Computed values

Formula, Symmetry, System, Functional, Remark, Result
Bi2Te2Se, "P21/m, No. 11", "(100) face, thickness t = 12.3 Å", LAK, -, electron affinity (EA) 4.41 eV
Cu2InAlS4, "I-42m, No. 121", "Zn_Cu defect, 1/8 substitution", PBEsol, -, ΔE_sub 0.35 eV
MgMn2F6, R-3, "(10-11) surface, 9.2 Å film", PBEsol, -, electron affinity (EA) 3.10 eV
VW2, "I4/mmm, No. 139", "(001) face, thickness t = 4.6 Å", TM, -, workfunction 3.84 eV
SrCoNiP2, "I-4m2, No. 119", -, MACE-MPA-0 (machine-learned potential), -, V/N 17.0 Å3/atom
Sc3Zn4Si2, "P-62m, No. 189", "(10-10) face, thickness t = 16.7 Å", LDA, -, density of states within about 0.2 eV of the Fermi energy 0.396 states/eV per atom
MgAg2Cu, I4/mmm, "(100) surface, 4.0 Å film", TM, doubtful, density of states within about 0.2 eV of the Fermi energy 0.458 states/eV per atom
Pd5Sn7, "I4mm, No. 107", "V_Pd (q = 0) defect (10-fold site), 36 atoms/cell", r2SCAN, -, density of states within about 0.4 eV of the Fermi energy 0.356 states/eV per atom
BaSrAgSb, "F-43m, No. 216", -, HSE06, -, theoretical maximum gap around the Fermi energy 0.511 eV; theoretical HOMO-LUMO gap 0.511 eV
GaAl2As3, "P3m1, No. 156", "(11-20) face, thickness t = 6.0 Å", r2SCAN, -, γ_surf 0.87 J/m2
D019 Ti3Sn, P63/mmc, -, LDA, doubtful: it includes the strain energy of another functional's geometry, formation energy per atom -0.33 eV per atom
RbNa2Au3Bi2, "R-3m, No. 166", -, PBEsol, -, c44 20.84 GPa; polycrystalline Poisson's ratio ν (Hill average) 0.267; polycrystalline longitudinal sound velocity 2.281 km s⁻¹; vt (polycrystal) 1.285 km s⁻¹; Debye temperature from elastic constants 141.8 K
LaBiFe2O6, "R32, No. 155", -, HSE06, -, magnetic moment per atom 1.00 Bohr magnetons per atom
Ti6Pt7Al16, "Fm-3m, No. 225", "Zr_Ti defect, 1/6 substitution", rMS-RPBEl, doubtful: it includes the strain energy of another functional's geometry, ΔE_sub -0.54 eV
IrRh2Pt12, I4/m, -, PET-OMat-S (machine-learned potential), -, V/N 15.3 Å3/atom
PdCr2Te4, I41/amd, "Pb substituting for Cr, 1 in 8", PBEsol+DMFT, -, largest paramagnetic-state d-shell local moment at long times 3.193 μB; largest instantaneous d-shell magnetic moment 3.437 μB